DFT results

Task: estimate the LAK on r2SCAN geometries result for an H atom (of a hydroxyl; nearest O at 0.971 and 2.47 Å; its O has Zn at 2.23 Å (which has 5 O), Ga at 2.32 Å (5 O), In at 2.39 Å (6 O), In at 2.45 Å (6 O)) at an O vacancy holding two H (charge +2; as one H on metal and a hydroxyl; the missing O was bonded to 1 In and 2 Ga; nearest metals Ga at 1.9 Å, In at 2.1 Å, Ga at 2.5 Å, In at 3.1 Å and Ga at 3.5 Å) in a-InGaZnO (In:Ga:Zn = 2:3:1) (remark: such values missed their lab check, which had only other elements; a learned potential made the glass).
Answer: ²H NMR quadrupolar coupling parameter C_Q 0.287 MHz and quadrupole asymmetry parameter η 0.01

Q: What does r2SCAN ΔSCF on r2SCAN+rVV10 geometries give for a surface O atom (bonded to 4 La; 0.7 Å below the adsorbate-free surface's top heavy atom) beside intact adsorbed hexafluoroacetylacetone (enol) on hexagonal La2O3 with a bare (0001) surface (surface coverage 0.83 nm⁻²) (remark: its lab check passed, but had no case like this; the substrate's O line converged slowly)?
A: The initial-state component of the O 1s binding energy shift with respect to the substrate line is -0.22 eV.

Q: What does PBEsol on r2SCAN geometries give for Be replacing Si in Ni3Si (Pm-3m, #221) (remark: not checked against measurements)?
A: The defect formation energy of dissolved Be, chemical potentials fixed by bulk Be and bulk Si is 1.41 eV.

Task: estimate the PBEsol on r2SCAN geometries result for interstitial Ge in V2N (P-31m, #162) (remark: not checked against measurements).
Answer: E_sol(Ge) vs. bulk Ge 4.84 eV

Q: What does r2SCAN meta-GGA give for an O atom (bonded to 1 Ga and 3 Zn; 3.36 Å from the defect) at an O vacancy (charge 0; the missing O was bonded to 1 In, 1 Ga and 1 Zn; nearest metals Ga at 1.6 Å, In at 1.6 Å, Zn at 2.0 Å, In at 3.3 Å and Zn at 3.4 Å) in a-InGaZnO (In:Ga:Zn = 2:1:2) (remark: such values missed their lab check; a learned potential made the glass)?
A: The C_Q (e²qQ/h) of ¹⁷O is 3.13 MHz and the quadrupole asymmetry parameter η is 0.57.

Q: What does B3LYP-D4/C-PCM give for the first intermediate of Si-Si bond rupture in the silicon model cluster SiH2(SiH3)-SiH3 by F⁻ in water (6 further explicit waters, etchant at 1 mol/L, associative path; at this point: adduct)?
A: The Si–Si distance to the leaving group is 2.439 Å, the new-bond length d(Si–F) is 1.999 Å and the angle θ between the newly formed bond and the bond to the leaving group (LG) is 177 degrees.

Task: estimate the HSE06 hybrid DFT result for Mg replacing Ti adjacent to an O vacancy in tetragonal SrTiO3 (charge +1, spin 1/2, on the O site with 4 Sr and 2 Ti at a mean 2.49 Å, about C1 symmetry, nucleus: Sr with 12 O at 2.63 to 2.93 Å, 2.89 Å from the atom with the most spin) (remark: this charge is never the stable one; some of the distortion may be the host's own).
Answer: net spin within the atom's Voronoi cell -0.004 electrons, s-projected spin magnetization within the atom's PAW sphere -0.002 electrons and integrated d spin density inside the atomic PAW sphere -0.002 electrons

Task: estimate the LAK on r2SCAN geometries result for an O atom (bonded to 3 Ga; 3.26 Å from the defect) at an O vacancy (charge 0; the missing O was bonded to 3 Ga; nearest metals Ga at 1.5 Å, Ga at 1.6 Å, Ga at 2.1 Å, Ga at 3.3 Å and Ga at 3.4 Å) in amorphous ternary oxide containing indium and gallium in a mole ratio of 1 to 5 (remark: such values missed their lab check; a learned potential made the glass).
Answer: C_Q (e²qQ/h) of ¹⁷O 4.63 MHz

Task: estimate the r2SCAN molecular dynamics result for the recoil ejection of H from the surface of initially clean W(110) with 14.2 H atoms added per nm² (single trajectory, topmost H bonded to 3 W atoms of the slab and given 3.294 eV of kinetic energy along the outward normal, 0.85 nm² supercell, T = 0 K).
Answer: attractive force drawing H back to the surface after 2.21 fs 1.85 eV/Å, attractive force drawing H back to the surface after 4.81 fs 2.06 eV/Å, attractive force drawing H back to the surface after 8.37 fs 1.63 eV/Å, attractive force drawing H back to the surface after 13.57 fs 0.49 eV/Å and attractive force drawing H back to the surface after 20.56 fs 0.21 eV/Å

Task: estimate the ωB97M-V//ωB97X-D3(BJ) result for the gas-phase abstraction Al(CH3CH(CH3)O)(CH3)2 + O → Al(CH3C(CH3)O)(CH3)2 + OH.
Answer: ratio of the Eckart tunneling-corrected to the uncorrected rate constant for the highest TS at 100 °C 1, ratio of the Eckart tunneling-corrected to the uncorrected rate constant for the highest TS at 200 °C 1, ratio of the Eckart tunneling-corrected to the uncorrected rate constant for the highest TS at 300 °C 1 and ratio of the Eckart tunneling-corrected to the uncorrected rate constant for the highest TS at 400 °C 1

Q: What does PBEsol with a finer k-mesh on r2SCAN+rVV10 geometries give for the TiN/AlN/TiN stack in short circuit ((0001)-oriented wurtzite film, Ti-terminated (111) electrodes) (8 cation planes thick, rock-salt TiN strained to fit the film, abrupt single-domain model, with 1 N added for each outermost cation at its top interface, at the top electrode) (remark: the same calculation in r2SCAN+rVV10 missed its lab check; an electrode reconstructed; includes any change in the interface's bonding)?
A: The Φn(P away from electrode) − Φn(P toward electrode) is 0.64 eV.

Task: estimate the rev-vdW-DF2 result for SiI2N(C(CH3)(NCH3))(CH3)* → SiIN(C(CH3)(NCH3))(CH3)* + I* on the Co/Si-terminated CoSi2(110) surface (remark: this method missed its lab check).
Answer: activation energy (Ea) relative to the adsorbed reactant state 0.24 eV